Computed values

Mg3ZnSn2O8 (R-3m), +0.8% uniaxial strain along [0001] by PBEsol => V/N 11.4 A^3/atom
Cd3Hg2S2Te3 (Cm), +3% biaxial strain in the (001) plane by PET-OMat-S (machine-learned potential) => V/N 32.8 A^3/atom
Sn3Si3N8 (P-6) by PET-MAD-S 1.6+D3(BJ) (machine-learned potential) => V/N 13.0 A^3/atom
YSc2AlN4 (I-4m2) by PBEsol => V/N 11.5 A^3/atom